Simulation summary

ordered In₀.₇₅Ga₀.₂₅Te (#166); GGA-PBEsol; lowest optical phonon at the zone centre (negative if imaginary) 46.31 cm⁻¹
Zn₂SrF₆ (#12); LDA; lowest optical phonon at the zone centre (negative if imaginary) 39.00 cm⁻¹
SnTiZr₂Te₈ (#10); rVV10; lowest optical phonon at the zone centre (negative if imaginary) 35.20 cm⁻¹
NiPd₄ (#139); GGA-PBEsol; lowest optical phonon at the zone centre (negative if imaginary) 93.39 cm⁻¹